Simulation summary

PBEsol run on niobium disulfide, 2D sheet finished: work function = 6.11 eV
r2SCAN run on germanium, 2D sheet (remark: doubtful) finished: work function = 4.88 eV